First-principles data

We ran r²SCAN ΔSCF on r²SCAN+rVV10 geometries on a C atom (bonded to N and 2 C; C-N 1.30 Å, C-C 1.43 to 1.51 Å) of gaseous N,N'-dimethyl-2,4-pentanediimine (enamine) (Hnacnac) (in the isolated-molecule limit) and found that its core-level C 1s binding energy (from the vacuum level, calibrated to one measured line) is 290.73 eV, its core-level C 1s binding-energy shift (relative to C bonded to 4 H in gaseous CH4) is -0.11 eV, its initial-state part of the C 1s shift (relative to C bonded to 4 H in gaseous CH4) is 1.34 eV and its final-state (screening) part of the C 1s shift (relative to C bonded to 4 H in gaseous CH4) is -1.45 eV. We ran PBEsol ΔSCF on r²SCAN+rVV10 geometries on a C atom (bonded to 2 H and 2 C; one of 2 alike) of intact adsorbed (1,3-cyclohexadiene)(methylcyclopentadienyl)iridium on Ir(111) surface with a 1/4 ML (2×2) oxygen overlayer in fcc hollow sites (coverage = 0.98/nm2) (remark: its lab check passed, but had no case like this; the hole is probably overscreened in this small cell) and found that its core-level C 1s binding energy (from the Fermi level, calibrated to one measured line) is 284.46 eV. We ran HSE06 ΔSCF on r²SCAN+rVV10 geometries on a C atom (in C12H31N4W; bonded to 3 H and N; C-N 1.47 Å; one of 2 alike) of reacted W(NtBu)2(NMe2)2 (turned into C12H31N4W (with H from the slab, on O)) on α-quartz SiO2(0001) with 9.7 geminal silanols per nm² (coverage 0.70 per nm²) (remark: its lab check passed, but had no case like this; other products may be lower) and found that its core-level C 1s binding energy (from the vacuum level of the adsorbate-free surface, calibrated to one measured line) is 291.21 eV. When a C atom (bonded to H and 2 O) of intact adsorbed HCOOH on hydroxylated monoclinic HfO2(-111) surface (2.3 terminal OH/nm², 2.3 bridging OH/nm²) (coverage = 0.76/nm2) is calculated with PBEsol ΔSCF on r²SCAN+rVV10 geometries (remark: its lab check passed, but had no case like this; at best metastable, as a reacted form is lower; less sure, as electrons probably drifted into a level that the hole pulls down), the core-level C 1s binding energy (from the vacuum level of the adsorbate-free surface, calibrated to one measured line) is 294.16 eV. When a C atom (bonded to 2 H and C, and to Si and Ti of the surface; one of 2 alike) of intact adsorbed C2H4 on bare (001) surface of C54-TiSi2 (coverage = 0.64/nm2) is calculated with r²SCAN ΔSCF on r²SCAN+rVV10 geometries (remark: its lab check passed, but had no case like this; the thin slab distorts; the surface is metastable, as it has a lower form), the core-level C 1s binding energy (from the Fermi level, calibrated to one measured line) is 284.44 eV. When a C atom (in C12H13Ru; bonded to H, 2 C and Ru; C-C 1.42 to 1.46 Å, C-Ru 2.39 Å; one of 6 alike) of reacted (benzene)(1,3-cyclohexadiene)ruthenium (split into C12H13Ru (on Ru) and H (on Ru)) on pristine ruthenium (0001) substrate (coverage = 0.99/nm2) is calculated with RPBE ΔSCF on r²SCAN+rVV10 geometries (remark: its lab check passed, but had no case like this; other products may be lower), the core-level C 1s binding energy (from the Fermi level, calibrated to one measured line) is 284.22 eV. When a C atom (in C5H7O2; bonded to 3 H and C; one of 2 alike) of reacted acetylacetone (enol) (split into C5H7O2 (on Ga) and H (on O)) on bare (010) face of beta-Ga2O3 (coverage = 0.73/nm2) is calculated with r²SCAN ΔSCF on r²SCAN+rVV10 geometries (remark: its lab check passed, but had no case like this; the surface is metastable, as it has a lower form; other products may be lower), the core-level C 1s binding energy (from the vacuum level of the adsorbate-free surface, calibrated to one measured line) is 291.08 eV. When a C atom (in C8H10O2Ru; bonded to O and Ru, and to 3 Mo of the surface; one of 2 alike) of the adsorbed product of the step Ru(dmbd)(CO)3 → Ru(dmbd)(CO)2* + CO* (dmbd = 2,3-dimethylbutadiene) on bare Mo(110) (coverage 0.89 per nm²) is calculated with PBEsol ΔSCF on r²SCAN+rVV10 geometries (remark: its lab check passed, but had no case like this; the product may have lower forms), the core-level C 1s binding energy (from the Fermi level, calibrated to one measured line) is 284.82 eV. We ran RPBE ΔSCF on r²SCAN+rVV10 geometries on a C atom (in C4H10Al; bonded to 2 H, C and Al, and to Ni of the surface) of reacted AlEt3 (split into C4H10Al (on Ni) and C2H5 (on Si)) on clean NiSi(010) surface (indexed in Pnma with b as the shortest axis) (coverage = 0.89/nm2) (remark: its lab check passed, but had no case like this; the thin slab distorts; the surface is metastable, as it has a lower form; other products may be lower) and found that its core-level C 1s binding energy (from the Fermi level, calibrated to one measured line) is 283.74 eV. When a C atom (in C5H7O2; bonded to 3 H and C; one of 2 alike) of reacted acetylacetone (enol) (split into C5H7O2 (on Al) and H (on O)) on bare alpha-Al2O3 (0001) (coverage = 0.73/nm2) is calculated with HSE06 ΔSCF on r²SCAN+rVV10 geometries (remark: other products may be lower), the core-level C 1s binding energy (from the vacuum level of the adsorbate-free surface, calibrated to one measured line) is 290.40 eV. When a C atom (bonded to 3 H and Si; one of 3 alike) of intact adsorbed SiMe3Cl on clean TiN(100) (coverage = 0.86/nm2) is calculated with PBEsol ΔSCF on r²SCAN+rVV10 geometries (remark: its lab check passed, but had no case like this; at best metastable, as a reacted form is lower; the hole is probably overscreened in this small cell), the core-level C 1s binding energy (from the Fermi level, calibrated to one measured line) is 285.69 eV. When a C atom (bonded to 3 H and C; C-C 1.51 Å) of intact adsorbed acetone on pristine tungsten (110) substrate (coverage = 0.88/nm2) is calculated with PBEsol ΔSCF on r²SCAN+rVV10 geometries (remark: its lab check passed, but had no case like this), the core-level C 1s binding energy (from the Fermi level, calibrated to one measured line) is 284.48 eV. When a C atom (bonded to 2 H and C, and to Ga of the surface) of intact adsorbed (3-dimethylaminopropyl)dimethylindium on bare amorphous InGaZnO4 (coverage 0.86 per nm²) is calculated with r²SCAN ΔSCF on r²SCAN+rVV10 geometries (remark: its lab check passed, but had no case like this; one small patch, and a learned potential made the glass; partly dissociated, with a bond stretched by over 18%; at best metastable, as a reacted form is lower), the core-level C 1s binding energy (from the vacuum level of the adsorbate-free surface, calibrated to one measured line) is 289.28 eV. When a C atom (in C4H11NSi; bonded to 3 H and C; C-C 1.52 Å) of reacted SiH3(NEt2) (split into C4H11NSi (on Al and Ru) and 2 × H (on Ru)) on clean RuAl(110) (coverage = 1.00/nm2) is calculated with r²SCAN ΔSCF on r²SCAN+rVV10 geometries (remark: its lab check passed, but had no case like this; other products may be lower; the hole is probably overscreened in this small cell; a charge-transfer final state, so the main line may lie higher), the core-level C 1s binding energy (from the Fermi level, calibrated to one measured line) is 285.29 eV. When a C atom (in C7H10Pt; bonded to H and 2 C, and to 2 Co of the surface) of reacted Pt(MeCp)Me3 (split into C7H10Pt (on Co) and 2 × CH3 (on Co)) on pristine cobalt (0001) substrate (coverage = 1.19/nm2) is calculated with RPBE ΔSCF on r²SCAN+rVV10 geometries (remark: its lab check passed, but had no case like this; other products may be lower), the core-level C 1s binding energy (from the Fermi level, calibrated to one measured line) is 284.28 eV. When a C atom (bonded to O and Cr, and to Si of the surface) of intact adsorbed Cr(CO)6 on clean Si(100)-p(2×2) with buckled dimers (coverage = 0.85/nm2) is calculated with PBEsol ΔSCF on r²SCAN+rVV10 geometries (remark: its lab check passed, but had no case like this; less sure, as electrons probably drifted into a level that the hole pulls down), the core-level C 1s binding energy (from the vacuum level of the adsorbate-free surface, calibrated to one measured line) is 290.73 eV. We ran HSE06 ΔSCF on r²SCAN+rVV10 geometries on a C atom (in C4H8O; bonded to 2 H and 2 C; one of 2 alike) of reacted butanal (inserted into a surface Si-N bond) on amorphous Si3N4 bearing 4.3 NH2 groups and 4.3 NH groups per square nanometer (coverage = 0.86/nm2) (remark: its lab check passed, but had no case like this; one small patch, and a learned potential made the glass; the surface is metastable, as it has a lower form; other products may be lower) and found that its core-level C 1s binding energy (from the vacuum level of the adsorbate-free surface, calibrated to one measured line) is 289.11 eV. When a C atom (in C2H5Zn; bonded to 3 H and C) of the adsorbed product of the step O-H* + ZnEt2 → O-ZnEt* + C2H6 on hydroxylated wurtzite ZnO(0001), with 5.6 bridging OH per nm² (coverage 0.92 per nm²) is calculated with PBEsol ΔSCF on r²SCAN+rVV10 geometries (remark: its lab check passed, but had no case like this; the slab has an unscreened polarization field; the slab's own field lowers the top's lines by roughly 0.2 eV against the substrate's; the product may have lower forms), the core-level C 1s binding energy (from the vacuum level of the adsorbate-free surface, calibrated to one measured line) is 288.18 eV. We ran RPBE ΔSCF on r²SCAN+rVV10 geometries on a C atom (bonded to 3 H and C; one of 2 alike) of gaseous methoxo(methyl)bis(methylcyclopentadienyl)zirconium (Zr(MeCp)2Me(OMe)) (in the isolated-molecule limit) (remark: its lab check passed, but lacked some of these elements) and found that its core-level C 1s binding energy (from the vacuum level, calibrated to one measured line) is 290.38 eV and its core-level C 1s binding-energy shift (relative to C bonded to 4 H in gaseous CH4) is -0.46 eV. When a C atom (in C4H9S; bonded to 2 H, C and S) of reacted BuSH (split into C4H9S (on Zr) and H (on O)) on hydroxylated monoclinic ZrO2(-111) surface (4.5 bridging OH/nm²) (coverage = 0.75/nm2) is calculated with r²SCAN ΔSCF on r²SCAN+rVV10 geometries (remark: its lab check passed, but had no case like this; other products may be lower), the core-level C 1s binding energy (from the vacuum level of the adsorbate-free surface, calibrated to one measured line) is 289.35 eV. We ran r²SCAN ΔSCF on r²SCAN+rVV10 geometries on a C atom (in C8H8O2Ru; bonded to 2 H and 2 C; one of 2 alike) of reacted tricarbonyl(1,3-cyclohexadiene)ruthenium (split into C8H8O2Ru (on Cu) and CO (on Cu)) on bare Cu(111) (coverage 1.14 per nm²) (remark: its lab check passed, but had no case like this; other products may be lower; the hole is probably overscreened in this small cell; a charge-transfer final state, so the main line may lie higher) and found that its core-level C 1s binding energy (from the Fermi level, calibrated to one measured line) is 284.88 eV.